DFT results

GGA-PBEsol gives Ca₃Ni₄Si₄ (I-43m, #217) a density of states within about 0.4 eV of the Fermi energy of 0.530 states/eV per atom.

N12 predicts that Ca₂Au₃Sn₂ (C2/m, #12) has a density of states within about 0.4 eV of the Fermi energy of 0.335 states/eV per atom.

HSE06 hybrid DFT gives a neutral Ag-site vacancy in Ca₃Pd₇Ag₂ (C2/m, #12) (36 atoms/cell) a density of states within about 0.4 eV of the Fermi energy of 0.286 states/eV per atom.

r2SCAN+D3(BJ)-ATM gives Te substituting for Se in 2H-NbSe2 (P63/mmc) (1 in 16) (remark: doubtful: the cells may differ in a second way, such as a distortion that only some of them made, so their differences needn't come from the stated change) a density of states within about 0.4 eV of the Fermi energy of 0.647 states/eV per atom.

TPSS predicts that a substitutional Na impurity at the Ti site in L12 TiPd₃ (with 11.1% sodium) (remark: doubtful: the average over energy may be far from the value at the Fermi level itself, and can even change the other way) has a density of states within about 0.4 eV of the Fermi energy of 0.418 states/eV per atom.

SCAN gives fluorite-type PtSn₂ (Fm-3m, #225) a density of states within about 0.4 eV of the Fermi energy of 0.340 states/eV per atom.

r2SCAN meta-GGA gives a neutral Si-site vacancy in Sr₅Si₂As (I4/mcm, #140) (32 atoms/cell) a density of states within about 0.4 eV of the Fermi energy of 0.387 states/eV per atom.

rev-vdW-DF2 predicts that La3Sc2Ge3 (P63/mcm) has a density of states within about 0.4 eV of the Fermi energy of 1.028 states/eV per atom.

HISS gives a substitutional Ta impurity at the Zr site (13-fold site) in ScZr₂Fe (P4mm, #99) (1 of 16 replaced) a density of states within about 0.4 eV of the Fermi energy of 0.471 states/eV per atom.

MVS predicts that a neutral Al antisite on the As site (next to 6 In) in In₃AlAs₄ (R-3m, #166) (32 atoms/cell) has a density of states within about 0.4 eV of the Fermi energy of 0.319 states/eV per atom.

HSE06 hybrid DFT gives P substituting for As (8-fold site) in Ca6As3O2 (Fmmm) (1 in 9) a density of states within about 0.4 eV of the Fermi energy of 0.428 states/eV per atom.

r2SCAN+rVV10 predicts that In2B2Sb3As (Cm) has a density of states within about 0.4 eV of the Fermi energy of 0.166 states/eV per atom.

GGA-PBEsol gives a neutral Nb-site vacancy (next to 5 Nb and 3 Rh) in Nb₄Rh (R-3m, #166) (35 atoms/cell) a density of states within about 0.4 eV of the Fermi energy of 0.909 states/eV per atom.

HSE12s gives a neutral Al-on-B antisite in ScAl2B6 (P6/mmm) (54-atom cell) a density of states within about 0.4 eV of the Fermi energy of 0.138 states/eV per atom.

GGA-PBEsol gives Zr₃CN₂ (P-6m2, #187) a density of states within about 0.4 eV of the Fermi energy of 0.260 states/eV per atom.

SCAN+rVV10 predicts that a neutral C-site vacancy in Hf₃GaC (Cmcm, #63) (30 atoms/cell) has a density of states within about 0.4 eV of the Fermi energy of 0.583 states/eV per atom.

HSE06 hybrid DFT gives Ni substituting for Pt (site 2 of 4) in Sc2NbPt9 (P4/mmm) (1 in 18) a density of states within about 0.4 eV of the Fermi energy of 0.311 states/eV per atom.

r2SCAN+SOC gives a neutral Sn-site vacancy in Y₂Cu₂GeSn (P3m1, #156) (24 atoms/cell) a density of states within about 0.4 eV of the Fermi energy of 0.350 states/eV per atom.

r2SCAN+D3(BJ)-ATM gives Ta₉MoNb₂C₆ (P3m1, #156) (intermediate pair configuration) a density of states within about 0.4 eV of the Fermi energy of 0.300 states/eV per atom.

r2SCAN meta-GGA gives a substitutional Nb impurity at the Ge site (site 2 of 2) in hexagonal FeGe (P6/mmm, #191) (1 of 18 replaced) a density of states within about 0.4 eV of the Fermi energy of 0.536 states/eV per atom, a spin polarization near the Fermi level of -7.93 %, a total spin moment per cell of 39.79 μB and a maximum atom-resolved spin moment of 2.424 μB.

vdW-DF3-opt1 gives ZrS (P4/nmm) a density of states within about 0.4 eV of the Fermi energy of 0.609 states/eV per atom.

rev-vdW-DF2 predicts that a substitutional Pb impurity at the In site (next to 3 Pd, 2 Pt and 6 Ti) in Ti₂PtPdIn₂ (P-6m2, #187) (1 of 12 replaced) has a density of states within about 0.4 eV of the Fermi energy of 0.781 states/eV per atom.

GGA-PBEsol predicts that Li₂CuAs (P-3m1, #164) has a density of states within about 0.4 eV of the Fermi energy of 0.079 states/eV per atom.

GGA-PBEsol gives VW₄Si₃ (I4/mcm, #140) a density of states within about 0.4 eV of the Fermi energy of 0.537 states/eV per atom.